r2SCAN, for the best-conducting or the mean polarisation predicts that Ga2Co3Mn (Cmmm, #65) (remark: above a zero of ε1 at 0.76 eV that is too damped to count) has a lowest plasmon energy for the most conductive or the average polarisation of 16.37 eV. r2SCAN, for the best-conducting or the mean polarisation predicts that Zr8C3N2 (C2/m, #12) (remark: above a zero of ε1 at 1.27 eV that is too damped to count) has a lowest plasmon energy for the most conductive or the average polarisation of 16.78 eV. r2SCAN, for the best-conducting or the mean polarisation predicts that SnPr4Te3 (I4/mmm, #139) (remark: above a zero of ε1 at 1.24 eV that is too damped to count) has a lowest plasmon energy for the most conductive or the average polarisation of 14.02 eV. r2SCAN, for the best-conducting or the mean polarisation predicts that CaNiIn4 (Cmcm) has a lowest plasmon energy for the most conductive or the average polarisation of 11.77 eV. r2SCAN, for the best-conducting or the mean polarisation gives BiLa3Te2 (P-3m1, #164) (remark: above a zero of ε1 at 1.28 eV that is too damped to count) a lowest plasmon energy for the most conductive or the average polarisation of 10.32 eV. r2SCAN, for the best-conducting or the mean polarisation gives CoFe2B2 (Cmmm, #65) (remark: above a zero of ε1 at 1.81 eV that is too damped to count) a lowest plasmon energy for the most conductive or the average polarisation of 22.87 eV. r2SCAN+rVV10, for the best-conducting or the mean polarisation predicts that Sc2RhIn (Fm-3m) (remark: above a zero of ε1 at 1.83 eV that is too damped to count) has a lowest plasmon energy for the most conductive or the average polarisation of 13.08 eV. r2SCAN, for the best-conducting or the mean polarisation gives L12 Zn3Ti (Pm-3m, #221) (remark: above a zero of ε1 at 0.48 eV that is too damped to count) a lowest plasmon energy for the most conductive or the average polarisation of 14.42 eV. r2SCAN, for the best-conducting or the mean polarisation predicts that Fe7Ni5 (Cmmm) has a lowest plasmon energy for the most conductive or the average polarisation of 12.29 eV. r2SCAN, for the best-conducting or the mean polarisation predicts that Mg2Rh4GaGe (P4/mmm) (remark: above a zero of ε1 at 0.91 eV that is too damped to count) has a lowest plasmon energy for the most conductive or the average polarisation of 18.76 eV. r2SCAN+rVV10, for the best-conducting or the mean polarisation gives LiLa3Se4 (Pm-3m) (remark: above a zero of ε1 at 1.63 eV that is too damped to count) a lowest plasmon energy for the most conductive or the average polarisation of 10.78 eV. r2SCAN, for the best-conducting or the mean polarisation predicts that NbZrN2 (P4/mmm, #123) (remark: above a zero of ε1 at 3.59 eV that is too damped to count) has a lowest plasmon energy for the most conductive or the average polarisation of 15.63 eV.